{"formula": "SnC2O4", "sg": "C2/c", "xc": "r2SCAN+rVV10", "isochoric specific heat at 298 K [J/(g K)]": 0.523}
{"formula": "BaNbSbO6", "sg": "P-31c", "xc": "HSE06", "electronic permittivity": 3.51, "refractive index": 1.87, "birefringence": 0.228, "reflectance below the gap": 0.092, "electronic polarisability [Å³ per formula unit]": 15.5}